According to MACE-MPA-0 (machine-learned potential), In2GeS (#122) has a shear modulus (Hill average) of 15.79 GPa, a Young's modulus (Hill average) of 42.73 GPa, an elastic constant C11 of 59.55 GPa, an elastic constant C12 of 43.22 GPa, an elastic constant C13 of 40.86 GPa and an elastic constant C33 of 67.75 GPa.

At the GFN1-xTB (tight binding) level, intermetallic WRh7 (#225) shows a shear modulus (Hill average) of 103.3 GPa, a Young's modulus (Hill average) of 267.2 GPa, an elastic constant C11 of 331.9 GPa, an elastic constant C12 of 156.3 GPa, an elastic constant C44 of 115.2 GPa and a Poisson's ratio (Hill average) of 0.293.

According to rigid-ion Morse (force field), zinc nickel oxide (ZnNiO2) (#47) has a shear modulus (Hill average) of 115.0 GPa, a Young's modulus (Hill average) of 287.6 GPa, a highest zone-centre vibration of the computed cell of 732.1 cm⁻¹, a Poisson's ratio (Hill average) of 0.250, a longitudinal speed of sound in a polycrystal of 6.974 km/s and a transverse speed of sound in a polycrystal of 4.025 km/s.

At the PET-OMAD-S (machine-learned potential) level, niobium vanadium sulfide (NbV2S3) (#155) shows a shear modulus (Hill average) of 99.81 GPa, a Young's modulus (Hill average) of 250.9 GPa, a highest zone-centre vibration of the computed cell of 410.4 cm⁻¹, an energy of mixing from NbS and VS in the P-6m2 structure of 30.33 meV/atom, a Poisson's ratio (Hill average) of 0.257 and a longitudinal speed of sound in a polycrystal of 7.186 km/s.

According to HSE06, intermetallic Ta4Nb2V (#65) has a shear modulus (Hill average) of 62.57 GPa, a Young's modulus (Hill average) of 170.0 GPa, a highest zone-centre vibration of the computed cell of 329.9 cm⁻¹, an energy of mixing from Ta4V3 and Ta4Nb3 in the P6/mmm structure of 1.858 meV/atom, a Poisson's ratio (Hill average) of 0.359 and a longitudinal speed of sound in a polycrystal of 4.686 km/s.

At the SevenNet-l3i5 (machine-learned potential) level, K2MgGeO4 (I-4) shows a shear modulus (Hill average) of 24.48 GPa, a Young's modulus (Hill average) of 63.95 GPa, an elastic constant C11 of 118.5 GPa, an elastic constant C12 of 28.33 GPa, an elastic constant C13 of 45.90 GPa and an elastic constant C33 of 52.54 GPa.

At the PBEsol level, barium aluminum vanadium oxide (Ba2AlVO6) (#225) shows a shear modulus (Hill average) of 110.1 GPa, a Young's modulus (Hill average) of 273.6 GPa, an elastic constant C11 of 274.9 GPa, an elastic constant C12 of 127.8 GPa and an elastic constant C44 of 144.3 GPa.

According to PET-MAD-S 1.6 (machine-learned potential), intermetallic TiAu2 (#129) has a shear modulus (Hill average) of 39.05 GPa, a Young's modulus (Hill average) of 106.4 GPa, an elastic constant C11 of 142.5 GPa, an elastic constant C12 of 122.8 GPa, an elastic constant C13 of 112.8 GPa and an elastic constant C33 of 179.7 GPa.